{"formula": "Ga-Zn-O in the amorphous phase (Ga:Zn at. ratio 1:1)", "case": "O atom (bonded to 3 Ga; 3.64 Å from the defect) at interstitial H (charge -1; as H on metal; nearest metals Zn at 1.6 Å, Zn at 2.0 Å, Zn at 3.2 Å, Ga at 3.2 Å and Zn at 3.5 Å)", "xc": "LAK on r²SCAN geometries", "remark": "such values missed their lab check; a learned potential made the glass; usually not the lowest form at this charge", "¹⁷O QCC (C_Q) [MHz]": 5.29}
{"formula": "Ga-Zn-O in the amorphous phase (Ga:Zn at. ratio 5:1)", "case": "Ga atom (neighbours O at 1.82, 1.83, 1.84 and 1.93 Å; nearest metal Ga at 3.05 Å; 2.35 Å from the defect) at an O vacancy (charge +2; the missing O was bonded to 2 Ga and 1 Zn; nearest metals Ga at 1.6 Å, Ga at 2.4 Å, Zn at 2.8 Å, Ga at 3.4 Å and Ga at 3.6 Å)", "xc": "LAK on r²SCAN geometries", "remark": "such values missed their lab check; a learned potential made the glass", "⁷¹Ga QCC (C_Q) [MHz]": 22.7, "electric-field-gradient (EFG) asymmetry η": 0.43}
{"formula": "In-Zn-O in the amorphous phase (In:Zn at. ratio 1:2)", "case": "O atom (bonded to 3 In and 1 Zn; 2.71 Å from the defect) at an O vacancy holding two H (charge +2; as one H on metal and a hydroxyl; the missing O was bonded to 1 In and 3 Zn; nearest metals Zn at 1.7 Å, In at 1.9 Å, Zn at 2.2 Å, Zn at 2.7 Å and In at 3.3 Å)", "xc": "LAK on r²SCAN geometries", "remark": "such values missed their lab check; a learned potential made the glass; the sign means little, as η is near 1", "¹⁷O QCC (C_Q) [MHz]": -2.51}
{"formula": "adsorbed Pt 6-mer on O-modified W(110) (2×1 adlayer, θ = 1/2, threefold-coordinated sites)", "case": "lowest form found, unreacted with the surface", "xc": "r²SCAN+rVV10", "remark": "this method missed its lab check; a larger cell may hold a lower, longer shape; rests on an intact structure that is metastable against reacting with the surface; the flat form isn't level", "island binding energy per atom with respect to well-separated adatoms (> 0 if bound) [eV]": -0.40, "detachment energy of one atom to an isolated adatom [eV]": -0.14, "formation energy per atom relative to the bulk metal [eV]": 0.71, "average energy per atom needed to remove all atoms of the cluster from the surface to vacuum as free atoms [eV]": 5.40, "fragmentation energy into adsorbed clusters of 4 and 2 atoms [eV]": -1.24, "fragmentation energy into adsorbed clusters of 3 and 3 atoms [eV]": -3.46}